With rev-vdW-DF2, we obtain for the band of the O-H stretch of weakly hydrogen-bonded OH bonded to Si (the higher in wavenumber of 2 such; 2 modes per cell) at the reacting site before the step O-H* + Ru(EtCp)(dmpd) → O-Ru(dmpd)* + EtCpH (dmpd = 2,4-dimethylpentadienyl) on α-cristobalite SiO2(101) with a single-silanol density of 4.9 nm⁻² (cell covering 1.6 square nanometres) (remark: such values missed their lab check in r2SCAN+rVV10) a harmonic wavenumber (intensity-weighted mean) of 3622 cm-1.